Calculated properties

r2SCAN gives Sr3Ac2N4 (C2/m) a real part of the dielectric function at 633 nm of 6.9 and an ε″(633 nm) of 4.7.